According to r2SCAN on r2SCAN+rVV10 geometries, the adsorbed product of the step O-WCl4* + AlMe3 → O-WMeCl3* + AlMe2Cl (earlier: WCl5 binds at O-H and loses Cl as HCl) on (101) face of alpha-cristobalite SiO$_{2}$ carrying 4.9 hydroxyls per square nanometre as single silanols (θ = 0.61 nm⁻²) (remark: the product may have lower forms) has an adsorbate-induced vacuum level shift relative to the adsorbate-free surface of 0.19 eV.